Simulation summary

DFT-r2SCAN gives Y₄NiPd₃ [#6] an elastic constant (C44) of 33.5 GPa, an elastic constant (C55) of 27.8 GPa, an elastic constant (C66) of 37.9 GPa, an elastic constant (C15) of -1.8 GPa, an elastic constant (C25) of 0.7 GPa and an elastic constant (C35) of -1.1 GPa.
DFT-r2SCAN gives HfNbZn₆ [#123] a states at Fermi level with spin-orbit coupling of 0.44 per eV per atom and a cohesive energy with spin-orbit coupling of 2.86 eV/atom.
DFT-r2SCAN predicts that Ba₂Pt₄Sb₃As [#115] has a plasma frequency of 4.01 eV, a rms Fermi velocity of 5.20 ×10⁵ m/s, a resistivity times mean free path of 18.6 ×10⁻¹⁶ Ω m², a lowest plasma frequency of 2.06 eV, a highest plasma frequency of 4.69 eV and a resistivity times mean free path along best axis of 13.5 ×10⁻¹⁶ Ω m².
DFT-r2SCAN predicts that Pd₂AuIn [#225] has a states at Fermi level with spin-orbit coupling of 0.36 per eV per atom.
DFT-r2SCAN predicts that KHgPdF₆ [#5] has a mean Bader charge (K) of 0.92 e, a mean Bader charge (Hg) of 1.32 e, a mean Bader charge (Pd) of 1.61 e and a mean Bader charge (F) of -0.64 e.
r2SCAN+rVV10 predicts that Rb₃YNp₂S₆ [#12] has a magnetic moment of 0.67 μB per atom.
r2SCAN+U gives Li2CaMnCl6 [R3] a formation energy of -2.11 eV per atom.
DFT-r2SCAN gives LaSc2Cu [P4/mmm] a field gradient Vzz (La) of -17.5 ×10²¹ V/m², a field gradient's asymmetry (La) of 0.00, a quadrupole coupling size (La) of 87.0 MHz, a highest NQR line (La) of 18.6 MHz, a field gradient Vzz (Sc) of 0.28 ×10²¹ V/m² and a field gradient's asymmetry (Sc) of 0.00.
r2SCAN+rVV10 shifted to the HSE06 gap predicts that Y(HSeO₃)(SeO₃)·2H₂O [#19] has an onset of direct absorption at 1 per μm of 6.25 eV, a computed onset above band gap of 0.11 eV, an onset of direct absorption at 10 per μm of 6.31 eV, a direct absorption at 589 nm of 0.00 per μm and an efficiency of an ideal solar cell 0.5 μm thick by direct absorption of 0.0 %.
DFT-r2SCAN gives Ni₂RhSb₆ [#162] a volume of 21.5 Å³ per atom.
r2SCAN+rVV10 gives KTlWS₄ [#11] an electrons per atom (filled shells, S 3p) of 4.5 and a band centre from the valence band top (filled shells, S 3p) of -1.86 eV.
DFT-r2SCAN predicts that VRh₂Pt₃ [#70] has a nearest neighbours (Pt–Pt) of 2.71 Å, a nearest neighbours (V–Pt) of 2.71 Å and a nearest neighbours (Rh–Pt) of 2.72 Å.